Simulation summary

r2SCAN+rVV10 gives SrSb2S4 (No. 63) an enthalpy of formation of -0.89 eV/atom.

r2SCAN+rVV10 gives C20O2I2F8 (No. 14) an average C Bader charge of 0.36 e, an average O Bader charge of -1.15 e, an average I Bader charge of 0.27 e and an average F Bader charge of -0.68 e.

r2SCAN+rVV10 predicts that SrLaCuTe2S (No. 63) has an average Sr Bader charge of 1.51 e, an average La Bader charge of 1.74 e, an average Cu Bader charge of 0.23 e, an average Te Bader charge of -1.11 e and an average S Bader charge of -1.27 e.

DFT-r2SCAN gives CuAuAl2S4 (No. 121) a D_calc of 4.71 g/cm3.

DFT-r2SCAN gives PdPt3Ga2 (No. 26) an absorption cross section per particle volume (C_abs/V) for a small sphere immersed in water, 400 to 700 nm of 17 μm²/μm³ and an absorption cross section per particle volume (C_abs/V) for a small sphere immersed in water, 700 to 1350 nm of 4.2 μm²/μm³.

DFT-r2SCAN gives CaMn6As4 (No. 187) a bulk modulus divided by modulus of rigidity of 1.39, a longitudinal sound velocity v_L of 4.67 km s⁻¹, a transverse sound velocity of 2.83 km s⁻¹, an average speed of sound of 3.13 km s⁻¹, a Debye temp. of 360 K and a minimum lattice thermal conductivity of 0.86 W m-1 K-1.

DFT-r2SCAN gives Y2Ru5ZnB2 (No. 127) an average atomic basin volume of yttrium from Bader analysis of 12.8 Å^3, an average atomic basin volume of ruthenium from Bader analysis of 17.1 Å^3, an average atomic basin volume of zinc from Bader analysis of 13.0 Å^3 and an average atomic basin volume of boron from Bader analysis of 8.2 Å^3.

r2SCAN with spin–orbit coupling gives C14H13Cl2NO3 (No. 2) an energy separation of the spin-split valence bands of 0.00 meV, a k-linear spin-splitting coefficient of the valence band of 0.00 eV Å, a conduction band spin-splitting energy of 0.00 meV and a linear spin-splitting coefficient of the conduction band of 0.00 eV Å.

DFT-r2SCAN predicts that pyrochlore Pb2Eu2O7 has a local magnetic moment on Eu of 6.01 μB.

DFT-r2SCAN gives Sr2AlSi2 (No. 12) a CIELAB lightness of 69, a CIELAB a* of -3, a CIE 1976 b* coordinate of 0.00 and a colour coordinate C* (CIELAB) of 3.

DFT-r2SCAN predicts that Sc2TaCo9 (No. 166) has a J_s of 0.89 T and a degree of spin polarisation at the Fermi energy of -55 %.

DFT-r2SCAN gives EuZn2Ge2 (No. 129) an average atomic basin volume of europium from Bader analysis of 20.2 Å^3, an average atomic basin volume of zinc from Bader analysis of 15.8 Å^3 and an average atomic basin volume of germanium from Bader analysis of 22.9 Å^3.

DFT-r2SCAN gives Li3AuHg2In3 (P-62m) a Fermi-level density of states of 0.37 per eV per atom.

DFT-HSE06 gives C6H10Cl4CuN8 (No. 14) a calculated E_g^dir of 3.62 eV.

DFT-r2SCAN gives La2MgAu4Al3 (No. 115) a ρλ along the worst axis of 36.9 ×10⁻¹⁶ Ω m².

DFT-r2SCAN predicts that ZrNb2Ga (No. 63) has a number of 4p electrons per gallium atom in filled states of 2.4 and an E_F-referenced center of mass of the occupied Ga 4p partial DOS of -2.09 eV.